{"formula": "aqueous cleavage of the Ga-O bond of [Ga(H2O)5-OH2]³⁺ by water", "case": "3 further explicit waters, in pure water, water exchange", "xc": "DLPNO-CCSD(T)/CBS//B3LYP-D4 plus ωB97M-V/SMD solvation", "remark": "this method missed its lab check; continuum solvation is poor at so high a charge", "Gibbs energy of the reactant complex relative to the separated reactants (25 °C) [kJ/mol]": -37.6, "Gibbs energy of the transition state relative to the separated reactants (Ga-O breaks, 25 °C) [kJ/mol]": 11.6, "Gibbs energy of the product complex relative to the separated reactants (25 °C) [kJ/mol]": -33.0}
{"formula": "amorphous InGaO_x (In/Ga = 3/1)", "case": "Ga atom (bonded to 4 O; 3.11 Å from the defect) at an O vacancy (charge 0; the missing O was bonded to 3 In and 1 Ga; nearest metals In at 1.9 Å, In at 2.2 Å, In at 2.5 Å, Ga at 3.1 Å and Ga at 3.5 Å)", "xc": "HSE06 on r2SCAN geometries", "remark": "such values missed their lab check; a learned potential made the glass; it may ionize in a larger cell; includes a lasting rearrangement of the glass", "quadrupole coupling C_Q of ⁷¹Ga [MHz]": 16.8}
{"formula": "alpha-Al2O3", "sg": "R-3c", "case": "C on O's site next to a vacancy of O, in the lowest form on its migration path", "xc": "GGA-PBEsol", "remark": "a rival form or path lies close; not checked against measurements", "relaxation volume (charge -2, Fermi level at the valence band top) [Å³]": 10.2, "relaxation volume (charge -2, Fermi level at the conduction band bottom) [Å³]": -6.2}
{"formula": "H at an interstitial site in amorphous In-Ga-Zn oxide (In:Ga:Zn = 3:1:2 at. ratio)", "case": "168-atom sample no. 2", "xc": "HSE06 (relaxed in HSE06) + transition-state theory with r2SCAN prefactors", "remark": "a learned potential made the glass; the activation energy is too high, to judge by measurements; the highest saddle's energy is only estimated", "activation energy of the defect's diffusivity (charge +1, 100 to 400 °C) [eV]": 1.55, "log10 of the diffusivity's Arrhenius prefactor in cm²/s (charge +1, 100 to 400 °C)": -1.0}
{"formula": "hydroxylated MgO(111), with 13.1 bridging OH per nm²", "case": "band of the O-H stretch of weakly hydrogen-bonded OH bonded to three Mg (3 modes per cell) at the reacting site after the step O-H* + HfCl4 → O-HfCl3* + HCl, 0.9 nm² cell", "xc": "r2SCAN+rVV10", "remark": "such values missed their lab check in r2SCAN+rVV10; the product may have lower forms", "harmonic wavenumber (intensity-weighted mean) [cm-1]": 3716, "harmonic wavenumber with D in place of H [cm-1]": 2706}
{"formula": "the reaction CH3N(CH2)CH3* → CH3N(CH)CH3* + H* on Al/Rh-terminated RhAl(110)", "xc": "rev-vdW-DF2", "remark": "not checked against measurements", "reaction energy (each species adsorbed separately) [eV]": 0.15}
{"formula": "Hf(NMe2)4 adsorbed on amorphous HfO2 with 6.7 F per nm²", "case": "coverage 0.84 per nm², intact", "xc": "r2SCAN+rVV10", "remark": "one small patch, and a learned potential made the glass; the surface is metastable, as it has a lower form", "shortest bond from adsorbate N to surface Hf [Å]": 2.38, "shortest bond from adsorbate Hf to surface F [Å]": 2.24, "largest change in Hf-N bond length on adsorption [Å]": 0.144, "largest change in C-N bond length on adsorption [Å]": 0.033}
{"formula": "polar orthorhombic (Pca21) ZrO2 with Al on 3.12% of the cation sites, Y on 3.12% of the cation sites and compensating vacancies on 1.56% of the O sites", "case": "stress-free, one quasi-random Zr30AlYO63 cell", "xc": "HSE06 hybrid DFT", "mean static permittivity (at fixed strain)": 25.2, "static permittivity along the long axis a (at fixed strain)": 20.3, "static permittivity along b (at fixed strain)": 26.8, "static permittivity along the polar axis c (at fixed strain)": 28.6}
{"formula": "InGaZnO4 in the amorphous phase", "case": "Ga atom (bonded to 4 O; 3.41 Å from the defect) at an O vacancy holding two H (charge 0; as two H on metals; the missing O was bonded to 2 Ga and 1 Zn; nearest metals Ga at 1.7 Å, Ga at 1.9 Å, Zn at 2.0 Å, Zn at 3.8 Å and In at 3.9 Å)", "xc": "r2SCAN meta-GGA", "remark": "such values missed their lab check; a learned potential made the glass", "quadrupole coupling C_Q of ⁷¹Ga [MHz]": 12.5, "field-gradient asymmetry η": 0.21}
{"formula": "elementary step CH3CH2CH2CH2* + * → CH3CH2CHCH2* + H* on Ru(10-11)", "xc": "harmonic transition-state theory on optB88-vdW//rev-vdW-DF2", "remark": "the same calculation in rev-vdW-DF2 missed its lab check on barriers", "log10 of the forward rate constant in s⁻¹ (200 °C)": 11.5, "log10 of the forward rate constant in s⁻¹ (300 °C)": 11.8, "log10 of the forward rate constant in s⁻¹ (400 °C)": 12.0, "log10 of the backward rate constant in s⁻¹ (300 °C, per site at unit coverages)": 7.2}
{"formula": "interstitial H in amorphous In-Ga-Zn oxide (In:Ga:Zn = 3:2:1)", "case": "mean over samples", "xc": "HSE06 (relaxed in HSE06) + transition-state theory with r2SCAN prefactors", "remark": "a learned potential made the glass; the activation energy is too high, to judge by measurements", "log10 of the defect's diffusivity in cm²/s (charge +1, at 100 °C)": -17.4, "log10 of the defect's diffusivity in cm²/s (charge +1, at 200 °C)": -14.0, "log10 of the defect's diffusivity in cm²/s (charge +1, at 300 °C)": -11.8, "log10 of the defect's diffusivity in cm²/s (charge +1, at 400 °C)": -10.3}
{"formula": "bare NiAl (110) substrate", "case": "surface Ni atom (bonded to 6 Al and 4 Ni, and to S of the adsorbate; level with the adsorbate-free surface's top heavy atom) beside intact adsorbed EtSH, coverage 1.08 per nm²", "xc": "r2SCAN ΔSCF on r2SCAN+rVV10 geometries", "remark": "its lab check passed, but had no case like this", "core-level Ni 2p3/2 binding energy (from the Fermi level, calibrated to one measured line) [eV]": 852.83, "core-level Ni 2p3/2 binding-energy shift (relative to the substrate's own line) [eV]": -0.04, "initial-state part of the Ni 2p3/2 shift (relative to the substrate's own line) [eV]": 0.09, "final-state (screening) part of the Ni 2p3/2 shift (relative to the substrate's own line) [eV]": -0.13}